{"formula": "orthorhombic S2 Se1 Y2", "sg": "Immm, #71", "xc": "TASK", "electron band mass [m_e]": 0.54}
{"formula": "cubic Pt6 Sb1 Zn1", "sg": "Fm-3m, #225", "xc": "rev-vdW-DF2", "density of states N(E) averaged over approximately EF ± 0.2 eV [states/eV per atom]": 0.629}
{"formula": "Na3MnH6", "sg": "R-3", "case": "-2.4% biaxial strain in the (11-20) plane", "xc": "HSEsol", "remark": "without LO-TO splitting", "top zone-centre optical mode [cm⁻¹]": 1829}
{"formula": "trigonal lithium gallium selenide (LiGaSe2)", "sg": "P3m1, #156", "xc": "PET-OMat-S (machine-learned potential)", "remark": "without LO-TO splitting", "top zone-centre optical mode [cm⁻¹]": 409}
{"formula": "BiNbO4", "sg": "P-1", "xc": "r²SCAN", "formation energy per atom [eV atom⁻¹]": -2.3}
{"formula": "rhombohedral H6 Pt1 Zn1", "sg": "R-3, #148", "xc": "SevenNet-l3i5 (machine-learned potential)", "formation energy per atom [eV atom⁻¹]": 0.1}
{"formula": "orthorhombic Ca3 Cu1 Mn1 O5", "sg": "Imm2, #44", "xc": "r2SCAN+rVV10", "calculated band gap [eV]": 0.0}
{"formula": "tetragonal Au1 Pd1 Sn1", "sg": "I4mm, #107", "xc": "SevenNet-0 (machine-learned potential)", "lowest zone-centre optic mode frequency (negative when imaginary) [cm⁻¹]": 68.46}
{"formula": "Mo3S5Se", "sg": "R3", "xc": "r2SCAN+SOC", "remark": "doubtful", "hole conductivity effective mass (directional harmonic mean) [m_e]": 1.196}
{"formula": "tetragonal Mo3 Nb4 W1", "sg": "P4/mmm, #123", "xc": "PET-MAD-S 1.6 (machine-learned potential)", "lowest zone-centre optic mode frequency (negative when imaginary) [cm⁻¹]": 56.02}
{"formula": "K4SeS5", "sg": "Cm", "xc": "r²SCAN", "ε(0)": 7}
{"formula": "trigonal Mg2 Pd1", "sg": "P-3m1, #164", "xc": "r²SCAN", "formation energy per atom [eV atom⁻¹]": -0.5}
{"formula": "Sc2SbBi", "sg": "P63/mmc", "xc": "optB86b-vdW", "density of states N(E) averaged over approximately EF ± 0.2 eV [states/eV per atom]": 0.235}
{"formula": "AgFeSb", "sg": "P4/nmm", "xc": "PET-OMat-S (machine-learned potential)", "remark": "without LO-TO splitting", "top zone-centre optical mode [cm⁻¹]": 218}
{"formula": "orthorhombic Cd1 Cu2 Ge1 S2 Se2", "sg": "Fmm2, #42", "case": "ε_biax = -3.6% in the (001) plane", "xc": "PET-OMAD-S (machine-learned potential)", "remark": "without LO-TO splitting", "top zone-centre optical mode [cm⁻¹]": 343}
{"formula": "HfV2O4", "sg": "I41/amd", "xc": "mBEEF", "net magnetization [μB per atom]": 0.0}
{"formula": "orthorhombic B3 C1 Sc2", "sg": "Imm2, #44", "xc": "PBEsol", "V/N [A^3/atom]": 9}
{"formula": "orthorhombic Rh2 Sc2 Zn1", "sg": "Immm, #71", "xc": "r²SCAN", "V/N [A^3/atom]": 17}
{"formula": "tetragonal Ge1 O8 Si1 Zr2", "sg": "I-4m2, #119", "case": "ε_biax = +2% in the (110) plane", "xc": "GW (G0W0@HSE06)", "calculated band gap [eV]": 7.0}
{"formula": "tetragonal Bi1 Ca1 Cd1", "sg": "I4/mmm, #139", "xc": "PET-OMAD-S (machine-learned potential)", "Hill shear modulus [GPa]": 17.23, "modulus of elasticity (Hill average) [GPa]": 45.51, "single-crystal elastic constant C11 [GPa]": 64.82, "single-crystal elastic constant C12 [GPa]": 42.97, "single-crystal elastic constant C13 [GPa]": 20.76, "single-crystal elastic constant C33 [GPa]": 82.36}
{"formula": "Au3Sn", "sg": "P63/mmc", "xc": "r²SCAN", "calculated band gap [eV]": 0.0}
{"formula": "TiRh3", "sg": "Pm-3m", "case": "+1.5% uniaxial strain along [111]", "xc": "HSE03", "density of states N(E) averaged over approximately EF ± 0.2 eV [states/eV per atom]": 0.660, "mean carrier speed at the Fermi energy [10⁵ m/s]": 5.202, "strain energy per atom [meV atom⁻¹]": 4.190, "applied uniaxial stress (σ > 0 for tension) [GPa]": 6.425}
{"formula": "rhombohedral Au3 Bi2 Cs1 Na2", "sg": "R-3m, #166", "xc": "LAK", "remark": "doubtful: it relaxed to a cell whose proportions differ from the given one's by over 8%", "V/N [A^3/atom]": 32}
{"formula": "tetragonal In5 Ni1 Ti1", "sg": "P4/mmm, #123", "xc": "PBEsol", "formation energy per atom [eV atom⁻¹]": -0.1}
{"formula": "tetragonal Pd1 Rh2 Zn3", "sg": "P4/mmm, #123", "xc": "PBEsol", "electrical resistivity at 300 K [μΩ·cm]": 5}
{"formula": "triclinic Hg2 Mn1 S2 Se2 Zn1", "sg": "P1, #1", "case": "+3% biaxial strain in (001), no Poisson relaxation", "xc": "PBEsol", "net magnetization [μB per atom]": 0.0}
{"formula": "SnPbZn2SeTe3", "sg": "Pm", "xc": "PBEsol", "lowest zone-centre optic mode frequency (negative when imaginary) [cm⁻¹]": 30.93}
{"formula": "monoclinic C4 Cs2 K1 Pt2 Rb1", "sg": "Cm, #8", "case": "ε_biax = -3% in the (010) plane", "xc": "PBEsol", "remark": "without LO-TO splitting", "top zone-centre optical mode [cm⁻¹]": 1920}
{"formula": "Sr2CaRuS6", "sg": "I4/m", "xc": "r²SCAN", "V/N [A^3/atom]": 22}
{"formula": "tetragonal Ag1 As1 O4 Zn1", "sg": "I-4, #82", "xc": "HSE06", "formation energy per atom [eV atom⁻¹]": -1.2}
{"formula": "KCo2P2", "sg": "I4/mmm", "xc": "SevenNet-0 (machine-learned potential)", "formation energy per atom [eV atom⁻¹]": -0.6}
{"formula": "cubic Ge1 Mg3 N1", "sg": "Pm-3m, #221", "xc": "HSE06", "V/N [A^3/atom]": 15}